At the r2SCAN level, Na5TlS4 (P21/m) shows an occupation n_6s per Tl atom of 1.2, a barycentre of the filled part of the Tl 6s band referenced to the valence band edge E_v of -6.07 eV, an occupation n_6p per Tl atom of 1.6, an occupation n_3p per S atom of 5.1 and a barycentre of the filled part of the S 3p band referenced to the valence band edge E_v of -1.14 eV.
According to r2SCAN+U, MoCeBO₆ (P2₁/c, monoclinic) has an average partial charge on cerium by Bader partitioning of 2.30 e, an average partial charge on molybdenum by Bader partitioning of 2.81 e, an average partial charge on boron by Bader partitioning of 2.43 e and an average partial charge on oxygen by Bader partitioning of -1.26 e.
According to r2SCAN+rVV10, BiZnSr₂Sb (Cmc2₁, orthorhombic) has a density of states effective mass for electrons of 0.11 m_e, a N_c at 300 K of 9.5e+17 cm^-3, an energy of the next conduction band above the lowest one of 0.59 eV, a hole mass of 0.42 m_e, a valence band DOS mass of 0.62 m_e and an effective DOS N_v (T = 300 K) of 1.2e+19 cm^-3.
At the HSE06 level, SnHgAg₂F₈ (P2/m, monoclinic) shows a calculated smallest direct band-gap energy E_g,dir of 2.65 eV, a calculated band gap with SOC of 2.60 eV and a calculated smallest same-k valence-to-conduction gap with SOC of 2.60 eV.
According to r2SCAN+rVV10, AlYBa₂Se₅ (P-1, triclinic) has a single-crystal elastic constant C45 of -1.6 GPa, a single-crystal elastic constant C46 of -1.4 GPa and a single-crystal elastic constant C56 of 0.2 GPa.
At the HSE06 level, Zr₂Te₃Se (P-3m1, trigonal) shows a calculated band gap with SOC of 0.00 eV.
According to r2SCAN, In₂Ag₅Mg₂ (Amm2, orthorhombic) has an interband contribution to ε_2 at 3 eV of 9.9 and an interband contribution to ε_2 at 5 eV of 1.8.
At the r2SCAN level, AlIn₄Mg₂Ba (R-3m, rhombohedral) shows an interband contribution to ε_2 at 3 eV of 12 and an interband contribution to ε_2 at 5 eV of 1.7.
At the r2SCAN level, AlZnPd₂Sr (I-4m2, tetragonal) shows an atomic volume of 20.0 A^3/atom.
According to r2SCAN, PtV₁₁ (Immm, orthorhombic) has an unscreened Drude plasma frequency ħω_p of 5.16 eV, a lowest principal unscreened plasma frequency of 4.71 eV, a lowest plasmon energy of 10.56 eV, a plasmonic FOM (−Re ε/Im ε) at 633 nm of 0.13, a solar absorptance of an opaque sample of 36 % and a daylight transmission at 10 nm thickness of 18 %.
At the r2SCAN level, Ni₁₀ZrSr (Pmmm, orthorhombic) shows an average partial charge on strontium by Bader partitioning of 1.29 e, an average partial charge on zirconium by Bader partitioning of 1.78 e and an average partial charge on nickel by Bader partitioning of -0.31 e.
At the r2SCAN level, WLiRbO₄ (Cc, monoclinic) shows an enthalpy of formation of -2.41 eV per atom.
According to r2SCAN, Ni₂B (Fddd, orthorhombic) has a CIELAB lightness L* of 80, a CIE 1976 a* coordinate of -1, a colour coordinate b* of 5 and a chroma C* of 5.
At the r2SCAN level, RuNbLa (P4/nmm, tetragonal) shows a lanthanum electric field gradient (V_zz) of 1.80 ×10²¹ V/m², a La quadrupolar asymmetry parameter η_Q of 0.00, an abs(C_Q) for La of 8.94 MHz, a highest ν_NQR(La) of 1.92 MHz, a niobium electric field gradient (V_zz) of 7.37 ×10²¹ V/m² and a Nb quadrupolar asymmetry parameter η_Q of 0.00.
At the r2SCAN level, CuPrGe₂ (Cmcm, orthorhombic) shows a shear modulus of elasticity of 47.6 GPa, a Young's modulus of 122 GPa, a Poisson's coefficient ν of 0.28, a theoretical density of 7.42 g/cm³, a bulk modulus (K) of 91.1 GPa and an elastic anisotropy (universal index) of 0.28.
At the r2SCAN level, TiAl3-type Ni₃Ta shows a CIELAB lightness L* of 80, a CIE 1976 a* coordinate of 0.00, a colour coordinate b* of -3 and a chroma C* of 3.